Q: What does r2SCAN meta-GGA give for BaBe4O5 (space group C2/m)?
A: The magnetization M is 0.00 μB/atom.

Task: estimate the r2SCAN+rVV10 result for Cs2IBr (space group Pmma).
Answer: magnetization M 0.00 μB/atom

Q: What does r2SCAN+rVV10 give for a (10-1) slab of BiHg4S2Cl5 (space group P2_1)?
A: The semi-local DFT electron affinity (EA) is 3.98 eV and the ionization energy (IE) calculated with a semilocal XC functional is 6.78 eV.

Q: What does B3LYP-D3(BJ) energies with OrbMol vibrations in transition-state theory give for SiMe(iPr)2(NMe2), 250 °C?
A: The log₁₀ of the oxide selectivity S_oxide is 9.91.